First-principles data

Compound	Case	Method	Remark	Result
3C-SiC (space group F-43m) doped with 1.5×10²¹ cm⁻³ Tl occupying 3.12% of the C sites	neutral dopants in a periodic supercell, undoped r2SCAN lattice parameters, without SOC	HSE06 on r²SCAN geometries	not checked against measurements	calculated mean energy of the second-lowest minority-spin impurity band in the gap above the valence band edge 2.33 eV; calculated lower band edge of the second-lowest minority-channel impurity band in the gap above EV 2.12 eV; calculated E_max of the second-lowest minority-spin gap-state band above the VB edge 2.53 eV; filled fraction of the second-lowest in-gap impurity band (minority spin) 50 %; Tl-projected weight of the second-lowest minority-spin IB in the gap 31 %; contribution of the neighbors of Tl to the second-lowest minority-spin impurity band in the gap 26 %
Ge-doped AlP (F-43m, 3.8×10²⁰ cm⁻³, 1.56% of P sites substituted)	periodic impurity array (q = 0), undoped r2SCAN latt. params., site sym. 3m, w/o SOC	r²SCAN	not checked against measurements; another form is close in energy, and other methods may prefer it; the valence band edge is ill-defined	calculated mean energy of the second-lowest minority-spin impurity band in the gap above the valence band edge 0.62 eV; calculated lower band edge of the second-lowest minority-channel impurity band in the gap above EV 0.49 eV; calculated E_max of the second-lowest minority-spin gap-state band above the VB edge 0.76 eV; filled fraction of the second-lowest in-gap impurity band (minority spin) 0.0 %; Ge-projected weight of the second-lowest minority-spin IB in the gap 35 %; contribution of the neighbors of Ge to the second-lowest minority-spin impurity band in the gap 17 %
cubic BN (F-43m) with Si on 6.25% of the N sites (5.3×10²¹ cm⁻³)	periodic array of neutral dopants, at the undoped r2SCAN lattice, site symmetry -43m, no spin-orbit coupling	HSE06 on r²SCAN geometries	not checked against measurements; another form is close in energy, and other methods may prefer it; its carriers are neither clearly free nor bound; the valence band edge is ill-defined	calculated mean energy of the second-lowest minority-spin impurity band in the gap above the valence band edge 2.32 eV; calculated lower band edge of the second-lowest minority-channel impurity band in the gap above EV 1.94 eV; calculated E_max of the second-lowest minority-spin gap-state band above the VB edge 2.67 eV; filled fraction of the second-lowest in-gap impurity band (minority spin) 22 %; Si-projected weight of the second-lowest minority-spin IB in the gap 26 %; contribution of the neighbors of Si to the second-lowest minority-spin impurity band in the gap 31 %
3C-SiC (space group F-43m) doped with 3.0×10²¹ cm⁻³ Zn occupying 6.25% of the C sites	neutral dopants in a periodic supercell, undoped r2SCAN lattice parameters, without SOC	r²SCAN	not checked against measurements; the valence band edge is ill-defined	calculated mean energy of the second-lowest minority-spin impurity band in the gap above the valence band edge 1.83 eV; calculated lower band edge of the second-lowest minority-channel impurity band in the gap above EV 1.51 eV; calculated E_max of the second-lowest minority-spin gap-state band above the VB edge 2.12 eV; filled fraction of the second-lowest in-gap impurity band (minority spin) 16 %; Zn-projected weight of the second-lowest minority-spin IB in the gap 28 %; contribution of the neighbors of Zn to the second-lowest minority-spin impurity band in the gap 30 %
substitutionally As-doped HfS₂ (P-3m1, 1.04% of S sites, 3.1×10²⁰ cm⁻³)	layered bulk, neutral dopants in a periodic supercell, undoped r2SCAN+rVV10 lattice parameters, without SOC	TASK on r²SCAN+rVV10 geometries	not checked against measurements	calculated mean energy of the second-lowest minority-spin impurity band in the gap above the valence band edge 0.86 eV; calculated lower band edge of the second-lowest minority-channel impurity band in the gap above EV 0.84 eV; calculated E_max of the second-lowest minority-spin gap-state band above the VB edge 0.87 eV; filled fraction of the second-lowest in-gap impurity band (minority spin) 0.0 %; As-projected weight of the second-lowest minority-spin IB in the gap 37 %; contribution of the neighbors of As to the second-lowest minority-spin impurity band in the gap 23 %